| Compound | Symmetry | System | Functional | Remark | Result |
|---|---|---|---|---|---|
| gas-phase dissociation Ti(NEtMe)4 → Ti(NEtMe)3 + NEtMe | - | - | PBE0-D3(BJ)//ωB97X-D3(BJ) | not checked against measurements | dissociation energy at 0 K 3.25 eV |
| α-cristobalite SiO2(101) with 4.9 single silanols per nm² | - | band of the Si-O stretch of OH bonded to Si (mixed with the bend of OH bonded to Si; one mode per cell) at the reacting site after the step Hf-O-H* + SiH3(NiPr2) → Hf-O-SiH3* + HNiPr2 (earlier: HfCl4 binds at O-H and loses Cl as HCl, then H2O replaces the grafted group's Cl with OH, releasing HCl (three times)), 1.6 nm² cell | DFT (PBEsol) | not checked against measurements; the product may have lower forms | absolute IR intensity A per cell (E-field perpendicular to the surface) 160 km/mol |
| bare m-HfO2(-111) surface | - | surface O atom (bonded to 2 Hf, and to Si of the adsorbate; 0.1 Å above the adsorbate-free surface's top heavy atom) beside the adsorbed product of the step SiMe3(NMe2) → SiMe3* + NMe2*, areal coverage of 0.76 per square nanometer | HSE06 ΔSCF on r2SCAN+rVV10 geometries | its lab check passed, but had no case like this; the product may have lower forms | O 1s core ionization energy (relative to the vacuum level of the surface with no adsorbate, calibrated using one experimental peak) 536.13 eV; XPS chemical shift of O 1s from the substrate component 0.65 eV |
| substitutional H on the Se site in freestanding 2H-WSe2 monolayer | - | - | HSE06 hybrid DFT | - | stable charge state at midgap Fermi level 0.00 e; highest accessible stable charge state q 1 e; minimum stable defect charge q_min -1 e |
| O vacancy near the interface of amorphous Al2O3 on cubic bixbyite In2O3(001) | - | 2.4 Å into the bixbyite In2O3 from interface 1, at a site bonded to 4 In, Fermi level at the VBM of bixbyite In2O3, against O2 molecules | HSE06 hybrid DFT | one site in one model; not checked against measurements | E_f (q = +2) -1.59 eV; E_f (q = +1) 1.27 eV; E_f (q = 0) 3.95 eV |
| perovskite-type SrTiO3 in which lanthanum replaces 1 of the strontium atoms and aluminum replaces 1 of the titanium atoms in 4 formula units | - | energetically most favorable arrangement found, (001) epilayer at 0% biaxial strain, P1 space group, pseudocubic frame with a ≤ b | PBEsol on r2SCAN+rVV10 geometries | not checked against measurements; for one orientation of the dopants | average Born effective charge of O along the a axis -2.90 e; mean Born effective charge Z*bb of O -2.97 e; mean cc component of the Born effective charge tensor of O -2.97 e |
| P21/c ZrO2 with 3.12% of the cations replaced by Sr, charge-balanced by O vacancies at 1.56% site concentration | - | polar-phase (111) in-plane lattice, ε∥ = +3%, this phase in its lowest-energy epitaxial orientation, single quasirandom Zr31SrO63 supercell | r2SCAN+rVV10 | - | density ρ 5.876 g/cc; effective polar-mode frequency 330 cm-1 |
| a-Si2N2O with NH2, OH and NH surface densities of 1.7, 3.4 and 3.4 nm⁻² | - | reaction O-H* + PH3 → O-PH2* + H2, supercell area 1.18 nm², p_gas = 10 Pa | transition-state theory on HSE06-D3(BJ)//r2SCAN+rVV10 | r2SCAN+rVV10 missed its lab check on sticking probabilities; its edge-sharing tetrahedra may be unusually reactive; one patch of a glass that a learned potential made; the slab has a lower form; with estimated vibrations | log10(net TOF / s⁻¹) at 150 °C, without competing reactions -27.4; log10(net TOF / s⁻¹) at 250 °C, without competing reactions -22.0; log10(net TOF / s⁻¹) at 350 °C, without competing reactions -18.3; log10(net TOF / s⁻¹) at 450 °C, without competing reactions -15.6 |
| Mg1 O1 | Fm-3m | substitutional Mn impurity at the Mg site (Mn_Mg), lowest-energy configuration for each charge state | DD-r2SCAN | the supercell may bias an open shell's anisotropy; not checked against measurements | isotropic elastic dipole in charge state 0 (positive for lattice expansion) 4.4 eV |
| gaseous MnH(CO)2 | - | name: dicarbonylhydridomanganese | r2SCAN-D4//ωB97X-D3(BJ) | not checked against measurements; a ground state's spin is unsure | vertical ionization potential 7.50 eV; AIE 7.23 eV; electron affinity (vertical) 1.30 eV; adiabatic EA 1.75 eV |
| amorphous Ga-Zn mixed oxide with a molar Ga-to-Zn ratio of 1:2 | - | Ga atom (with a share of the trapped electrons; neighbours O at 1.82, 1.96 and 1.97 Å; nearest metal Ga at 2.42 Å; 1.64 Å from the defect) at an O vacancy (charge 0; the missing O was bonded to 2 Ga and 2 Zn; nearest metals Ga at 1.6 Å, Ga at 1.7 Å, Zn at 2.6 Å, Zn at 2.8 Å and Zn at 3.3 Å) | LAK on r2SCAN geometries | such values missed their lab check; a learned potential made the glass; includes a lasting rearrangement of the glass; the sign means little, as η is near 1 | ⁷¹Ga quadrupolar coupling constant C_Q -20.3 MHz; asymmetry parameter η of the electric field gradient tensor 0.97 |
| amorphous In-Ga mixed oxide with a molar In-to-Ga ratio of 3:1 | - | O atom (of a hydroxyl; neighbours Ga at 1.91 Å (which has 5 O), Ga at 1.95 Å (5 O); H at 0.978 Å; 0.98 Å from the defect) at interstitial H (charge +1; as a hydroxyl; nearest metals Ga at 2.4 Å, In at 2.5 Å, Ga at 2.5 Å, In at 2.6 Å and In at 3.3 Å), broadening width 1 eV, energies corrected to reproduce the experimental peak in ZnO | r2SCAN with a full core hole | not checked against measurements; a learned potential made the glass | peak absorption cross section at the oxygen K edge (1st peak out of 3) 1.38 Mb; O K-edge XAS intensity at the top of peak 2 of 3 (as a cross section) 1.07 Mb; σ_abs at the 3rd of 3 O K-edge peaks 0.45 Mb |
| α-Ga2O3 | - | interstitial Co atom (Co_i) | DD-RSH-CAM | a lower state may be missing; this method missed its lab check on levels | spectral width of the emission at T = 300 K (e⁻ capture, initial q = +3) 0.72 eV |
| appearance of Cl⁺ from gaseous AsO2Cl under electron impact (co-products: AsO2 + 2 e⁻) | - | - | r2SCAN-D4//ωB97X-D3(BJ) | not checked against measurements | thermodynamic threshold (T = 0 K) 15.60 eV |
| Na–Cd pair (neutral atoms, isolated) | - | lowest-energy electronic solution found | scalar-relativistic r2SCAN | - | ε_HOMO(R = 1.8 Å) -2.87 eV; ε_HOMO(R = 2 Å) -2.87 eV; ε_HOMO(R = 2.2 Å) -2.88 eV; ε_HOMO(R = 2.4 Å) -2.91 eV; ε_HOMO(R = 2.6 Å) -2.95 eV; ε_HOMO(R = 2.8 Å) -2.99 eV |
| bare NiSi(010), in the setting Pnma, whose b is the shortest axis | - | in the lower form that is left once adsorbed NMe3 is removed | r2SCAN+rVV10 | the thin slab distorts | work function 4.69 eV |